Simulation summary

Q: What does PBE0-D3(BJ) give for the gas-phase reaction Cr(CO)5(SMe2) → Cr(CO)5 + Me2S?
A: The Cr-S distance to the leaving ligand in the reactant is 2.405 Å, the total Wiberg-Mayer bond order to the leaving ligand is 0.35, the relaxed force constant of the bond that breaks is 102 N/m, the Bader charge on the leaving ligand in the reactant is 0.13 e and the electronic dissociation energy to unrelaxed fragments is 153 kJ/mol.

Task: estimate the r2SCAN result for a Zn atom (neighbours O at 1.82, 1.91 and 1.98 Å; nearest metal Ga at 2.78 Å; 2.32 Å from the defect) at an O vacancy (charge +2; the missing O was bonded to 1 In, 1 Ga and 1 Zn; nearest metals Ga at 2.2 Å, In at 2.3 Å, Zn at 2.3 Å, Zn at 2.7 Å and Zn at 3.2 Å) in InGaZnO4 (amorphous, quench rate = 3 K/ps) (remark: not checked against measurements; a learned potential made the glass; without the cell's charged background, about 0.2 eV higher per unit of positive charge; with the core hole its sign may differ).
Answer: initial-state Zn 1s binding-energy shift (relative to its element's mean in the defect-free film) 0.90 eV and initial-state Zn 1s binding-energy shift (relative to the same atom without the defect) 0.84 eV

Q: What does r2SCAN+rVV10 with PBEsol's Born charges and ε∞ give for the perovskite modification of BaTiO3 ((001) film clamped to the lattice of SrMoO3, space group Cm, pseudocubic axes a ≤ b, single domain at 0 K and fixed strain) (remark: this method missed its lab check; the cell is polar, so this may be a frozen ferroelectric's response)?
A: The lowest principal static permittivity is 24.5, the middle principal static permittivity is 107 and the highest principal static permittivity is 161.

Q: What does r2SCAN on HSE06 geometries give for Zr_{Si}–Vac_{O} in quartz (silicon dioxide) in P3_221, trigonal (charge +1, spin 1/2, about C1 symmetry, nucleus: O with 2 Si at 1.59 to 1.65 Å, 1.59 Å from the atom with the most spin) (remark: this charge is never the stable one)?
A: The quadrupole coupling eQVzz/h of ¹⁷O is -4.95 MHz and the net spin on the atom (in its Voronoi cell) is 0.076 electrons.

Task: estimate the r2SCAN result for Vac_{O}–H_{i} in monoclinic gallia (O site with 3 Ga ligands, mean bond length 1.91 Å, net spin moment 0 μB when the charge is +3 and 1 μB when it is +2, metastable geometry at charge +3) (remark: it has rearranged away from the named sites; one charge is never the lowest (negative U); the pair isn't bound at some charges; one vibration describes it poorly; from an extrapolated curve; such values missed their lab check).
Answer: Huang Rhys factor (charge +2, from the geometry of charge +3) 56

Q: What does transition-state theory on optB88-vdW//r2SCAN+rVV10 give for the reaction MoO2Cl2 → MoOCl2* + O* at a full inhibitor layer of bis(dimethylamino)dimethylsilane (bound by SiMe2(NMe2)2 → SiC6H17N2* + ½ H2; 1.9 per nm²) on clean Ru(0001) (surface cell area 1.57 nm², p = 10 Pa) (remark: not checked against measurements; from a constrained structure, not a true saddle; the adsorbed precursor is ionized, so this holds only at about one per cell; the inhibitors move aside, over an unknown barrier; the product can fall back, so it assumes a further step that takes 1 s; the rate leaves out the wait in a deeper state, so may be far too fast; the top may be a constrained point on the way into the layer; with estimated vibrations)?
A: The log10 of the net rate per site in s⁻¹, ignoring competing reactions (250 °C) is 3.9, the log10 of the net rate per site in s⁻¹, ignoring competing reactions (400 °C) is 0.2 and the log10 of the net rate per site in s⁻¹, ignoring competing reactions (550 °C) is -2.2.

Q: What does rev-vdW-DF2 give for GaMe3 adsorbed on Mo(110), with half a layer of O in threefold hollows (2×1) (molecular adsorption, coverage 0.89 nm⁻²) (remark: not checked against measurements; at best metastable, as a reacted form is lower in r2SCAN+rVV10)?
A: The adsorption energy (negative if bound) is -0.67 eV.

Task: estimate the rev-vdW-DF2 result for one Pt atom on free-standing monolayer 1H-NbS2 with two S vacancies, one in each face and as close as they can be (where it lands, in a periodic sheet of 46 atoms).
Answer: work function (on the atom's side) 6.01 eV

Task: estimate the transition-state theory on r2SCAN+rVV10 result for the reaction [C2H3O2]* + Hf(NMe2)4 → NMe2* + [C2H3O2]Hf(NMe2)3* (Hf(NMe2)4 = tetrakis(dimethylamido)hafnium) at a full inhibitor layer of acetic acid (bound by AcOH → C2H3O2* + ½ H2; 6.7 per nm²), less one molecule per cell, on clean Cu(111) (surface cell area 1.48 nm², p = 10 Pa) (remark: not checked against measurements; from a constrained structure, not a true saddle; the top may be a constrained point on the way into the layer; with estimated vibrations).
Answer: Arrhenius activation energy of the reaction from the adsorbed state (250 °C) 0.62 eV, log10 of the prefactor of the reaction from the adsorbed state in s⁻¹ (250 °C) 9.9, log10 of the rate constant of the reaction from the adsorbed state in s⁻¹ (250 °C) 3.9, log10 of the reverse rate constant in s⁻¹ (250 °C) 5.8 and log10 of the forward rate per site in s⁻¹, ignoring the reverse reaction (250 °C) -3.6

Task: estimate the PBEsol ΔSCF on r2SCAN+rVV10 geometries result for a surface O atom (bonded to H and Hf; accepting an H bond from O, donating an H bond to O; 1.5 Å below the surface's top heavy atom; one of 2 alike) of a-HfO2 functionalized with OH at 6.7 groups/nm² (remark: its lab check passed, but had no case like this; one small patch, and a learned potential made the glass).
Answer: core-level O 1s binding energy (from the vacuum level, calibrated to one measured line) 535.23 eV and core-level O 1s binding-energy shift (relative to the substrate's own line) 0.72 eV

Q: What does r2SCAN+rVV10 + transition-state theory with a kT/h prefactor give for an O_3≡Si• defect near the interface of SiO2 on the polar faces of 4H-SiC (4.6 Å into the amorphous SiO2 from interface 1, the Si face, (0001), of 4H-SiC against SiO2, total charge 0, reaction: Si• + H2 → Si-H + H) (remark: one path at one site in one model; the same calculation in HSE06 missed its lab check)?
A: The log10 of the zero-point-corrected forward rate per second (at 125 °C) is 8.6 and the log10 of the zero-point-corrected forward rate per second (at 400 °C) is 10.6.

Task: estimate the CCSD(T)//ωB97X-D3(BJ) result for the gas-phase dissociative ionization e⁻ + Se(NH2)(NEtMe) → Se(NEtMe)⁺ + NH2 + 2 e⁻ (remark: not checked against measurements).
Answer: thermochemical threshold energy at 0 K 9.70 eV

Q: What does ωB97M-V//PBE0-D3(BJ) give for the gas-phase reaction Ga(OtBu)3 + H2S → Ga(OtBu)2(SH) + tBuOH (remark: not checked against measurements; the reactants first form a complex; the barrier from the reactants' complex may be much higher)?
A: The activation enthalpy at 298 K (one step, from separated reactants) is -19.6 kJ/mol, the Gibbs energy of activation at 298 K and 1 bar (one step, from separated reactants) is 26 kJ/mol, the Gibbs energy of activation at 500 K and 1 bar (one step, from separated reactants) is 58 kJ/mol and the Gibbs energy of activation at 700 K and 1 bar (one step, from separated reactants) is 90 kJ/mol.

Task: estimate the DD-r2SCAN + one-dimensional multiphonon theory with HSE06 coupling result for a vacancy of N in wurtzite AlN in P63mc (net spin 0 μB at charge +3 and 1 μB at charge +2) (remark: the repulsion is overstated; such values missed their lab check badly, and real capture can be far faster).
Answer: direct multiphonon capture cross-section at 300 K (hole capture at charge +2) 1.4e-22 cm²

Task: estimate the r2SCAN+rVV10//rev-vdW-DF2 result for the reaction Ni(iPr-amd)2* → Ni(CH3CH(CH3)NC(CH3)NC(CH3)CH3)(iPr-amd)* + H* on Al/Ni-terminated NiAl(110) precovered with 2.4 CH3 per nm² (1.64 nm² cell, iPr-amd: N,N'-diisopropylacetamidinate) (remark: the same calculation in rev-vdW-DF2 missed its lab check on clean surfaces' barriers; the surface itself rearranges; the clean surface was searched harder than the layer).
Answer: energy of the transition state less that on the clean surface, both relative to the gas 0.04 eV

Task: estimate the transition-state theory on HSE06-D3(BJ)//r2SCAN+rVV10 result for the reaction O-H* + HfCl4 → O-HfCl3* + HCl on amorphous TiO2 with 4.1 OH per 100 Å² of surface (surface cell area 1.46 nm², p = 10 Pa) (remark: not checked against measurements; one patch of a glass that a learned potential made; with estimated vibrations).
Answer: Arrhenius activation energy of desorption of the gaseous product (250 °C) 0.48 eV and log10 of the rate constant of desorption of the gaseous product in s⁻¹ (250 °C) 11.2